DFT results

Calculations on a C–C defect pair (CO–CO) in corundum (aluminum(III) oxide) (charge +1, spin 1/2, about C1 symmetry, nucleus: O with 4 Al at 1.84 to 1.98 Å, 3.74 Å from the atom with the most spin) with r²SCAN on HSE06 geometries (remark: in a test radical the isotropic part was over 25% off the all-electron value) yield an isotropic hyperfine interaction with the oxygen-17 nucleus of -18.9 MHz and an anisotropic part b of the ¹⁷O hyperfine interaction (A∥ = a_iso + 2b) of -3.43 MHz.